crystal & space group & method & max. phonon frequency [cm⁻¹] & highest zone-centre LO frequency [cm⁻¹] & phonon band center [cm⁻¹] & ΘD from the first moment of the phonon DOS [K] & largest frequency gap in the phonon band structure [cm⁻¹] & vibrational zero-point energy [meV/atom] \\
\hline
ScAgBaS3 & P21/m & DFT-r2SCAN & 349 & 349 & 170 & 326 & 0 & 31.6 \\